First-principles data

Within HSE06, NbVW2 (space group Fm-3m) is found to have a formation enthalpy of -0.02 eV/atom.
the yttrium aluminum fluoride YAlF6 (space group Fm-3m) was studied in r²SCAN, where its formation enthalpy equals -4.17 eV/atom.
the Ba-Mg-Ag-Zn compound BaMg2AgZn (space group I4mm) was studied in r²SCAN+SOC, where its formation enthalpy equals -0.18 eV/atom.
Within HSE06, the W-Cu-Ag compound WCu2Ag (space group P4/mmm) is found to have a formation enthalpy of 0.32 eV/atom.